Calculated properties

Compound	Symmetry	System	Method	Remark	Result
Cu2HgS2SeSiTe	#8	[100] axis strained uniaxially by -1%	SevenNet-l3i5 (machine-learned potential)	-	energy difference ΔE with respect to the unstrained lattice 0.540 meV/atom; uniaxial normal stress (compression negative) -0.756 GPa
CsH4Rb3Se4	#1	[100] axis strained uniaxially by -2%	r²SCAN	-	energy difference ΔE with respect to the unstrained lattice 1.203 meV/atom; uniaxial normal stress (compression negative) -0.647 GPa
AlAs3Ga3P	#25	[010] axis strained uniaxially by +1.5%	PBEsol+D3	-	energy difference ΔE with respect to the unstrained lattice 1.862 meV/atom; uniaxial normal stress (compression negative) 1.664 GPa
Al2GaN4Sc	#111	(001) biaxial strain, ε = +1.5%	r²SCAN	-	energy difference ΔE with respect to the unstrained lattice 3.374 meV/atom; mean in-plane normal stress in the tension-positive convention 3.079 GPa
InN	-	under +1.5% shear between [1-100] and [0001]	PBEsol	-	energy difference ΔE with respect to the unstrained lattice 0.505 meV/atom; σ_shear 0.707 GPa
ordered Ge0.25Si0.75	#115	(001) biaxial strain, ε = -1.5%	Tersoff (force field)	-	energy difference ΔE with respect to the unstrained lattice 4.332 meV/atom; mean in-plane normal stress in the tension-positive convention -2.259 GPa
Mg8SSeTe6	#6	[010] axis strained uniaxially by -1%	r2SCAN+D3(BJ)	-	energy difference ΔE with respect to the unstrained lattice 0.389 meV/atom; uniaxial normal stress (compression negative) -0.409 GPa
Br5FrK4	#71	[010] axis strained uniaxially by +2.4%	r²SCAN	-	energy difference ΔE with respect to the unstrained lattice 2.059 meV/atom; uniaxial normal stress (compression negative) 0.656 GPa
Ba2O6TaTl	#225	[001] axis strained uniaxially by +1.6%	PBEsol	-	energy difference ΔE with respect to the unstrained lattice 2.003 meV/atom; uniaxial normal stress (compression negative) 2.661 GPa
BaFeO3	#221	(001) biaxial strain, ε = -1.5%	PET-OMat-S (machine-learned potential)	-	energy difference ΔE with respect to the unstrained lattice 4.262 meV/atom; mean in-plane normal stress in the tension-positive convention -3.518 GPa
Al2AsIn2PSb2	#42	[100] axis strained uniaxially by -2%	PBEsol	-	energy difference ΔE with respect to the unstrained lattice 2.814 meV/atom; uniaxial normal stress (compression negative) -1.643 GPa
C3Ge2Si5	#119	(001) biaxial strain, ε = -1.6%	PBEsol	doubtful	energy difference ΔE with respect to the unstrained lattice 4.401 meV/atom